Computed values

PBEsol predicts that Si: silicon with 1 N and 1 H added, and 3 Si removed, in charge state −2, structure b8916f has an E − E_initial of -1.61 eV.